Calculated properties

## TiFe2Co2Au (Imm2)
MACE-MPA-0 (machine-learned potential) results
bulk modulus B: 181 GPa